{"compound": "otherwise clean InAs(110)", "system": "reaction C2H5* → H* + C2H4(g) (β-hydride elimination; the group's β H atom goes to a surface As atom that is three or more bonds from its site) at two bonded surface atoms (In-C2H5 and bare As), 1.57 nm² cell", "method": "r2SCAN+rVV10", "Bader charge of the reacting In atom at the transition state [e]": 0.88, "Bader charge of the reacting As atom at the transition state [e]": -0.51, "Bader charge of the reacting H atom at the transition state [e]": -0.07}